FeAl [P4/mmm], (210) surface by r2SCAN -> work function 4.30 eV
CsAlSb4 (1 0 1) [Pnma] by r2SCAN -> work function 3.58 eV
Ti3O [Cmmm], (110) surface by r2SCAN -> work function 3.77 eV
Pt3Si (0 1 0) [Cmcm] by r2SCAN -> work function 5.52 eV